Computed values

At the RPBE//rev-vdW-DF2 level, CHNH surface species on a Ni₂Al₃(10-11) slab with aluminum termination (remark: the same calculation in rev-vdW-DF2 missed its lab check) shows a ΔE_form with CH₄, NH₃ and H₂ gases as the energy reference of 0.89 eV.
According to r2SCAN+rVV10//rev-vdW-DF2, atomic H adsorbed on Ru/Si-terminated CsCl-type RuSi(110) precovered with 10.3 H per nm² (in-plane cell area 0.97 nm²) (remark: the same calculation in rev-vdW-DF2 missed its lab check on clean surfaces; an adsorbed state may be short-lived) has an E_form (ref. H₂(g)) of -0.18 eV and an adsorption energy penalty vs. the clean surface (positive = weaker binding) of 0.10 eV.
According to r²SCAN, a near-interface Ge vacancy in GeO₂/Ge(001) (0.9 Å into the Ge from interface 1, at a site bonded to 2 Ge + 2 O, Fermi level at the VBM of Ge, against Ge) (remark: one site in one model; the defect moves or rebonds away from this site; not converged with the cell's size; not checked against measurements) has a defect formation energy in charge state -4 of 3.28 eV.
According to optB88-vdW//rev-vdW-DF2, Hf(N(CH3)2)2CpN adsorbed on Hf/N-terminated HfN(100) (remark: the same calculation in rev-vdW-DF2 missed its lab check) has a formation energy relative to Hf(s), CH₄(g), NH₃(g) and H₂(g) of 3.70 eV.
At the r²SCAN level, an O vacancy near the interface of amorphous SiO2 on β-Ga2O3(010) (5.8 Å into the amorphous SiO2 from interface 1, at a site bonded to 2 Si, Fermi level at the VBM of β-Ga2O3, against O2 molecules) (remark: one site in one model; not checked against measurements) shows a defect formation energy in charge state +1 of 4.66 eV and a defect formation energy in charge state 0 of 5.60 eV.
According to RPBE//rev-vdW-DF2, Ni(CO) surface species on a NiAl(100) slab with aluminum termination (remark: the same calculation in rev-vdW-DF2 missed its lab check) has a formation energy relative to Ni(s), CH₄(g), H₂O(g) and H₂(g) of 0.65 eV.
According to RPBE//rev-vdW-DF2, SiH₃SiH₂SiH₂ adsorbed on Si-terminated IrSi(011) (axes b < a < c) carrying 8.9 preadsorbed Cl per nm² (in-plane cell area 1.57 nm²) (remark: the same calculation in rev-vdW-DF2 missed its lab check on clean surfaces) has a formation energy w.r.t. SiH₄(g) + H₂(g) of 0.59 eV.
According to rev-vdW-DF2, BH₂ adsorbed on the Mo(110) surface precovered with 4.5 × 10^14 N(CH₃)₂/cm² (in-plane cell area 1.12 nm²) (remark: this method missed its lab check on clean surfaces; the layer rearranges into a higher form than its reference, and a lower one may exist) has a formation energy w.r.t. BH₃(g) + H₂(g) of -1.87 eV and an adsorption energy penalty vs. the clean surface (positive = weaker binding) of 0.59 eV.
According to RPBE//rev-vdW-DF2, adsorbed atomic H on Si-terminated, (112)-oriented tetragonal WSi₂ predosed with F to a coverage of 4.8 × 10¹⁴ atoms/cm² (in-plane cell area 1.24 nm²) (remark: the same calculation in rev-vdW-DF2 missed its lab check on clean surfaces) has an E_form (ref. H₂(g)) of -0.19 eV and an adsorption energy penalty vs. the clean surface (positive = weaker binding) of 0.34 eV.
According to RPBE//rev-vdW-DF2, CH2 adsorbed on Si-terminated tetragonal MoSi2(112) precovered with 6.5 CH3 per nm² (1.24 nm² cell) (remark: the same calculation in rev-vdW-DF2 missed its lab check on clean surfaces; the surface itself rearranges; the layer has a lower arrangement that the search missed; may include a further rebuilding of the surface) has a formation energy w.r.t. CH₄(g) + H₂(g) of 1.56 eV and an adsorption energy penalty vs. the clean surface (positive = weaker binding) of 0.59 eV.
According to r2SCAN+rVV10//rev-vdW-DF2, SiH₂I/CoSi₂(111) (Si termination, PF₃ precoverage 1.8 nm⁻²) (in-plane cell area 1.12 nm²) (remark: the same calculation in rev-vdW-DF2 missed its lab check on clean surfaces) has a ΔE_form with SiH₄, HI and H₂ gases as the energy reference of -1.98 eV and an adsorption energy penalty vs. the clean surface (positive = weaker binding) of -0.02 eV.
According to optB88-vdW//rev-vdW-DF2, Sc(cyclo[CCHCHCHCH])CpCl adsorbed on Sc/Si-terminated ScSi(010) (axes c < a < b) (remark: the same calculation in rev-vdW-DF2 missed its lab check) has a formation energy relative to Sc(s), CH₄(g), HCl(g) and H₂(g) of 4.72 eV.